Simulation summary

According to LDA on r²SCAN+rVV10 geometries, a shorted capacitor of wurtzite AlN (0001) between Ru(0001) electrodes (8 cation planes thick, hcp Ru strained to fit the film, abrupt single-domain model, with 1/3 N removed for each outermost cation at its top interface, polarized away from the top interface) (remark: not checked against measurements; includes any change in the interface's reconstruction) has an energy change from the stoichiometric interface (relative to N2 at 0 K, uncorrected) of 2.98 eV per N removed.